DFT results

1. Rb2CaCd2Te4 (space group C2/m): r2SCAN+rVV10 mean atoms-in-molecules (AIM) charge on Rb 0.80 e, mean atoms-in-molecules (AIM) charge on Ca 1.48 e, mean atoms-in-molecules (AIM) charge on Cd 0.53 e, mean atoms-in-molecules (AIM) charge on Te -1.03 e
2. Sc5CP2 (space group Pbam): r2SCAN E_form -1.08 eV/atom
3. Hf5RuZn4 (space group P4/mmm): r2SCAN principal EFG component V_zz at the Ru site -3.43 ×10²¹ V/m², Ru quadrupolar asymmetry parameter η_Q 0.00, Ru quadrupolar coupling magnitude 38.2 MHz, highest pure quadrupole resonance frequency of ruthenium 11.5 MHz
4. Rh5SnB2 (space group Immm): r2SCAN cell volume per atom 13.0 Å³ per atom
5. C9H12BrNO3S (space group P-1): HSE06 calculated smallest valence-to-conduction band separation at the same k-point 5.97 eV, calculated fundamental gap including spin–orbit effects 5.85 eV
6. Y2MnRh4Ge3 (space group P-4m2): r2SCAN worst-axis ρ_0λ 45.8 ×10⁻¹⁶ Ω m²
7. Ba4OSe3 (space group Pmm2): r2SCAN+rVV10 principal EFG component V_zz at the O site -1.98 ×10²¹ V/m², O quadrupolar asymmetry parameter η_Q 0.45, O quadrupolar coupling magnitude 1.23 MHz, highest pure quadrupole resonance frequency of oxygen 0.355 MHz
8. YCuGa2 (space group R-3m): r2SCAN mean Y Bader volume 16.8 Å3, mean Cu Bader volume 16.3 Å3, mean Ga Bader volume 20.7 Å3